Computed values

crystal; space group; method; remark; mixing energy relative to Mg2PbP2 and Mg2SnP2 in the P-4m2 structure [meV atom⁻¹]
Mg4SnPbP4; I-42m; PW91; doubtful: the cell and its end members may not have kept one structure; 1.831